crystal & case & theory & remark & result \\
\hline
the reaction Ru(C2H5)Cp(CO)* → Ru(C2H5)(Cp)* + CO* on Ru(0001) & - & rev-vdW-DF2 & this method puts whole depositions too far uphill & surface reaction energy ΔE, each adsorbate in its own cell -0.12 eV \\
bare Mo(110) & reaction AcOH → C2H3O* + O* + H* (in which further bonds part too; AcOH = acetic acid), 1.12 nm² cell & r²SCAN+rVV10 & not checked against measurements; other bonds change too & reaction energy to the adsorbed products, relative to the separated reactants -4.46 eV \\